{"formula": "Hg₄Sb", "sg": "R3̄m", "case": "at p = 1.5 GPa", "xc": "GGA-PBEsol", "unit cell dimension a [angstrom]": 3.340, "unit cell dimension c [angstrom]": 36.41, "mass per unit volume [g/cm^3]": 13.09, "mean nearest-neighbor separation [angstrom]": 3.070, "minimum first-shell distance around Sb [angstrom]": 3.189, "longest Sb bond length in the first coordination shell [angstrom]": 3.340}
{"formula": "B₂CoFe", "sg": "Pmn2₁", "xc": "GGA-PBEsol", "unit cell dimension a [angstrom]": 2.987, "lattice parameter b [angstrom]": 5.242, "unit cell dimension c [angstrom]": 3.932, "mass per unit volume [g/cm^3]": 7.357, "mean nearest-neighbor separation [angstrom]": 1.954}
{"formula": "GeO₆SnZn₂", "sg": "R3", "case": "+1% equibiaxial strain in (0001)", "xc": "GGA-PBE", "unit cell dimension a [angstrom]": 5.267, "unit cell dimension c [angstrom]": 13.65, "mass per unit volume [g/cm^3]": 6.352, "mean nearest-neighbor separation [angstrom]": 1.975, "minimum first-shell distance around O [angstrom]": 1.922, "longest O bond length in the first coordination shell [angstrom]": 2.347}
{"formula": "AsBaNi₂P", "sg": "P4mm", "xc": "GGA-PBE", "unit cell dimension a [angstrom]": 3.966, "unit cell dimension c [angstrom]": 6.190, "mass per unit volume [g/cm^3]": 6.152, "mean nearest-neighbor separation [angstrom]": 2.521, "minimum first-shell distance around Ba [angstrom]": 3.331, "longest Ba bond length in the first coordination shell [angstrom]": 3.966}
{"formula": "Al₂B₂N₃Sb", "sg": "Amm2", "case": "at p = 4 GPa", "xc": "GGA-PBE", "unit cell dimension a [angstrom]": 2.908, "lattice parameter b [angstrom]": 7.617, "unit cell dimension c [angstrom]": 9.966, "mass per unit volume [g/cm^3]": 3.601, "mean nearest-neighbor separation [angstrom]": 1.655, "minimum first-shell distance around Sb [angstrom]": 2.421}
{"formula": "MoS₄Ti", "sg": "P6̄m2", "case": "+3% equibiaxial strain in (0001)", "xc": "r2SCAN+D3(BJ)", "unit cell dimension a [angstrom]": 3.341, "unit cell dimension c [angstrom]": 12.01, "mass per unit volume [g/cm^3]": 3.894, "mean nearest-neighbor separation [angstrom]": 2.441, "minimum first-shell distance around Ti [angstrom]": 2.438, "longest Ti bond length in the first coordination shell [angstrom]": 2.438}
{"formula": "GaS (gallium(II) sulfide)", "sg": "P6̄m2", "case": "+3% equibiaxial strain in (0001)", "xc": "PBE+D3(BJ)", "unit cell dimension a [angstrom]": 3.696, "unit cell dimension c [angstrom]": 15.05, "mass per unit volume [g/cm^3]": 3.798, "mean nearest-neighbor separation [angstrom]": 2.372, "minimum first-shell distance around Ga [angstrom]": 2.372, "longest Ga bond length in the first coordination shell [angstrom]": 2.451, "experiment": "unstrained GaS (hexagonal (lamellar), P63/mmc): density = 3.86 g/cm³"}
{"formula": "Co₂NiRuSi₈", "sg": "C2/m", "xc": "r²SCAN", "unit cell dimension a [angstrom]": 12.75, "lattice parameter b [angstrom]": 3.787, "unit cell dimension c [angstrom]": 6.639, "mass per unit volume [g/cm^3]": 5.280, "mean nearest-neighbor separation [angstrom]": 2.305, "interaxial angle β in the conventional cell [degrees]": 99.76}